{"compound": "tantalum at the Σ27 (115)[11̄0] symmetric tilt grain boundary in fcc Cu", "system": "substituted for Cu, areal solute concentration 3.01 atoms/nm²", "method": "r2SCAN", "remark": "may depend on the cell's size", "shortest Ta-Ta distance [Å]": 2.53, "shortest Ta-Cu distance [Å]": 2.66, "Bader charge of the Ta solute [e]": 0.83, "expansion normal to the boundary, relative to the clean one [Å]": 0.14}